When the (100) facet of barium copper indium fluoride (BaCuInF7) [C2/c] is calculated with DFT-r2SCAN (remark: perhaps lowered by a distortion), the E_surf is 0.55 J m⁻².
When ordered Mg0.5Zn0.5Te [P-4m2] is calculated with DFT-HSE06, the calculated band gap E_g is 2.47 eV.